Computed values

DFT (r2SCAN) gives an In atom (neighbours O at 2.02, 2.15, 2.17, 2.22 and 2.45 Å; H at 2.08 Å; nearest metal Ga at 2.97 Å; 2.08 Å from the defect) at interstitial H (charge 0; as H on metal; nearest metals Zn at 1.6 Å, In at 2.1 Å, Zn at 3.2 Å, In at 3.5 Å and Ga at 3.6 Å) in InGaZnO4 in a low-density amorphous state at 4.75 g/cm³ (remark: a learned potential made the glass; the structure isn't a minimum in HSE06; this method's Ga and In couplings were 30 to 70% too small in two measured radicals; the isotropic part lacks core polarization; this form is never the stable one in HSE06) an isotropic ¹¹⁵In hyperfine coupling of -244 MHz, a principal ¹¹⁵In hyperfine value (smallest in size) of -223 MHz, a principal ¹¹⁵In hyperfine value (middle in size) of -249 MHz and a principal ¹¹⁵In hyperfine value (largest in size) of -260 MHz.